Calculations on SiH2I2(ads) → SiHI2(ads) + H(ads) on MoSi2(112) (tetragonal, Si termination, Cl precoverage 8.1 nm⁻²) (slab area 1.24 × 10⁻¹⁴ cm² per cell) with RPBE//rev-vdW-DF2 (remark: the layer has a lower arrangement that the search missed; the surface itself rearranges; the layer rearranges into a higher form than its reference, and a lower one may exist; may include a further rebuilding of the surface) yield an Ea,app (from the gas-phase reactant) of 3.33 eV.
Calculations on the reaction Rh(EtCp)(chd)* → Rh(chd)* + (EtCp)* on Rh(111) precovered with 1.3 (EtCp) per nm² (1.57 nm² cell, chd: 1,3-cyclohexadiene) with r2SCAN+rVV10//rev-vdW-DF2 (remark: the same calculation in rev-vdW-DF2 missed its lab check on clean surfaces' barriers; the path may rise further; any barrier to entering the layer is left out; only an estimate, as no saddle converged; the slab's lower magnetic state isn't used) yield an Ea,app (from the gas-phase reactant) of -1.06 eV.
With r2SCAN+rVV10//rev-vdW-DF2, we obtain for WO2Cl2(ads) → WOCl2(ads) + O(ads) on WSi2(112) (tetragonal, Si termination, W precoverage 18.5 nm⁻²) (slab area 1.24 × 10⁻¹⁴ cm² per cell) (remark: the same calculation in rev-vdW-DF2 missed its lab check on clean surfaces' barriers; the barrier may be too high, as the path starts above the reactants' lowest state; the surface itself rearranges; the layer is metastable; only an estimate, as no saddle converged; further bonds break past the saddle) an Ea,app (from the gas-phase reactant) of -7.42 eV.
With RPBE//rev-vdW-DF2, we obtain for the reaction Cu(hfac)(cod)* → Cu(cyclo[CCH2CH2CHCHCH2CH2CH])(hfac)* + H* on Al-terminated θ-CuAl2(001) precovered with 21.9 Cu per nm² (1.83 nm² cell, cod: 1,5-cyclooctadiene, hfac: hexafluoroacetylacetonate) (remark: the surface itself rearranges; counts from the reactant's rearranged layer; the layer is metastable) an Ea,app (from the gas-phase reactant) of 1.25 eV.
With r2SCAN+rVV10//rev-vdW-DF2, we obtain for the reaction SiH3N(CH3)2* → N(CH3)2* + SiH3* on Si-terminated MnP-type RhSi(011) (axes b < a < c) precovered with 3.8 N(CH3)2 per nm² (1.58 nm² cell) (remark: the same calculation in rev-vdW-DF2 missed its lab check on clean surfaces' barriers; the layer rearranges into a higher form than its reference, and a lower one may exist; any barrier to entering the layer is left out; only an estimate, as no saddle converged) an Ea,app (from the gas-phase reactant) of -0.33 eV.
Calculations on the reaction SiH4* → SiH3* + H* on Si-terminated TaSi2(10-12) precovered with 7.9 CH3 per nm² (1.53 nm² cell) with r2SCAN+rVV10//rev-vdW-DF2 (remark: the same calculation in rev-vdW-DF2 missed its lab check on clean surfaces' barriers; the layer has a lower arrangement that the search missed; the surface itself rearranges; the layer rearranges into a higher form than its reference, and a lower one may exist; any barrier to entering the layer is left out) yield an Ea,app (from the gas-phase reactant) of -0.82 eV.
Calculations on the reaction SiH3CH3* → SiH2CH3* + H* on Si-terminated PtSi(011) (axes b < a < c) precovered with 4.4 PF3 per nm² (slab area 1.58 × 10⁻¹⁴ cm² per cell) with rev-vdW-DF2 (remark: this method missed its lab check on clean surfaces' barriers; the layer has a lower arrangement that the search missed; counts from the reactant's rearranged layer; the search may have missed a lower arrangement of the layer; any barrier to entering the layer is left out) yield an Ea,app (from the gas-phase reactant) of 0.28 eV.
With r2SCAN+rVV10//rev-vdW-DF2, we obtain for scission of surface-bound Co(CH2CHCH2)(CO)3 into surface-bound Co(CH2CHCH2)(CO)2 and CO on Co(0001) (remark: the same calculation in rev-vdW-DF2 missed its lab check; its magnetic state may differ from rev-vdW-DF2's; it probably has a faster way to split; the saddle is mainly another motion than the bond's breaking) an Ea,app (from the gas-phase reactant) of -2.49 eV.
With optB88-vdW//rev-vdW-DF2, we obtain for the reaction SiH3Cl* → SiH3* + Cl* on Si-terminated CoSi2(111) precovered with 2.7 Me-amd per nm² (1.49 nm² cell, Me-amd: N,N'-dimethylacetamidinate) (remark: the same calculation in rev-vdW-DF2 missed its lab check on clean surfaces' barriers; the layer has a lower arrangement that the search missed; any barrier to entering the layer is left out; the saddle is mainly another motion than the bond's breaking) an Ea,app (from the gas-phase reactant) of 0.11 eV.
Calculations on the reaction Ru(cymene)(chd)* → Ru(chd)* + cymene* on Ru(0001) precovered with 5.0 H per nm² (1.59 nm² cell, chd: 1,3-cyclohexadiene, cymene: p-cymene) with optB88-vdW//rev-vdW-DF2 (remark: the same calculation in rev-vdW-DF2 missed its lab check on clean surfaces' barriers; the search may have missed a lower arrangement of the layer; any barrier to entering the layer is left out; DFT didn't follow the whole path) yield an Ea,app (from the gas-phase reactant) of -0.68 eV.
Calculations on the dissociation of adsorbed MoCl5 into adsorbed MoCl4 and Cl on NH-precovered Mo(321) (10.8 NH per nm²) (slab area 1.11 × 10⁻¹⁴ cm² per cell) with optB88-vdW//rev-vdW-DF2 (remark: the same calculation in rev-vdW-DF2 missed its lab check on clean surfaces' barriers; the saddle has no imaginary mode on a rigid slab; the layer rearranges into a higher form than its reference, and a lower one may exist) yield an Ea,app (from the gas-phase reactant) of -3.38 eV.
With r2SCAN+rVV10//rev-vdW-DF2, we obtain for Si3H8* dissociation to SiH3SiH2SiH2* + H* over I-precovered (5.9 nm⁻²), Si-terminated C54-TiSi2(111) (slab area 1.36 × 10⁻¹⁴ cm² per cell) (remark: the same calculation in rev-vdW-DF2 missed its lab check on clean surfaces' barriers; the layer has a lower arrangement that the search missed; the layer rearranges into a higher form than its reference, and a lower one may exist; any barrier to entering the layer is left out) an Ea,app (from the gas-phase reactant) of 0.20 eV.
With RPBE//rev-vdW-DF2, we obtain for the reaction Ru(EtCp)2* → Ru(cyclo[C(CHCH3)CHCHCHCH])(EtCp)* + H* on Al-terminated RuAl(100) precovered with 13.6 H per nm² (1.61 nm² cell) (remark: any barrier to entering the layer is left out) an Ea,app (from the gas-phase reactant) of 1.35 eV.
With optB88-vdW//rev-vdW-DF2, we obtain for the dissociation of adsorbed SiH2I2 into adsorbed SiH2I and I on the F-covered, Si-terminated Mo3Si(110) surface (14.8 F nm⁻²) (slab area 1.35 × 10⁻¹⁴ cm² per cell) (remark: the same calculation in rev-vdW-DF2 missed its lab check on clean surfaces' barriers; the layer has a lower arrangement that the search missed; the surface itself rearranges; counts from the reactant's rearranged layer; the top may be too high, as its layer is in a higher form than the reactant's; may include a further rebuilding of the surface; only an estimate, as no saddle converged) an Ea,app (from the gas-phase reactant) of 2.02 eV.
Calculations on the surface reaction SiI3OCH(CH3)2_ads → SiI2OCH(CH3)2_ads + I_ads on Ti5Si3(0001), Si/Ti termination with RPBE//rev-vdW-DF2 (remark: the program warned about an electronic state; it probably has a faster way to split) yield an Ea,app (from the gas-phase reactant) of -1.20 eV.
Calculations on HCOOH* → HCO* + OH* on CH2CHCH2-precovered Ir(111) (2.9 CH2CHCH2/nm²) (slab area 1.03 × 10⁻¹⁴ cm² per cell) with optB88-vdW//rev-vdW-DF2 (remark: the same calculation in rev-vdW-DF2 missed its lab check on clean surfaces' barriers; any barrier to entering the layer is left out) yield an Ea,app (from the gas-phase reactant) of -0.29 eV.
With r2SCAN+rVV10//rev-vdW-DF2, we obtain for the elementary step C2H2* → 2 CH* on a CoAl(110) slab exposing both Al and Co and precovered with 4.4 AlCl/nm² (slab area 0.91 × 10⁻¹⁴ cm² per cell) (remark: the same calculation in rev-vdW-DF2 missed its lab check on clean surfaces' barriers; the barrier may be too high, as the path starts above the reactants' lowest state; any barrier to entering the layer is left out; the slab's lower magnetic state isn't used) an Ea,app (from the gas-phase reactant) of -1.71 eV.
Calculations on the reaction Si2Cl6* → SiCl2SiCl3* + Cl* on Ni-terminated δ-Ni2Si(100) (axes b < a < c) precovered with 1.9 PF3 per nm² (slab area 1.05 × 10⁻¹⁴ cm² per cell) with RPBE//rev-vdW-DF2 (remark: any barrier to entering the layer is left out) yield an Ea,app (from the gas-phase reactant) of 1.42 eV.
Calculations on the Al(C2H5)3* → Al(C2H5)2* + C2H5* step on Al-terminated Al3Ti(110) already holding 2.9 CH3CH(CH3)O* per nm² (slab area 1.4 × 10⁻¹⁴ cm² per cell) with rev-vdW-DF2 (remark: this method missed its lab check on clean surfaces' barriers; the layer rearranges into a lower form than its reference; any barrier to entering the layer is left out) yield an Ea,app (from the gas-phase reactant) of -0.76 eV.
Calculations on the reaction Al(CH3)2Cl* → Al(CH3)Cl* + CH3* on Al/Ni-terminated NiAl(110) precovered with 3.2 PF3 per nm² (0.94 nm² cell) with r2SCAN+rVV10//rev-vdW-DF2 (remark: the same calculation in rev-vdW-DF2 missed its lab check on clean surfaces' barriers) yield an Ea,app (from the gas-phase reactant) of -0.81 eV and a TS energy shift, covered minus clean surface, gas-referenced of 0.21 eV.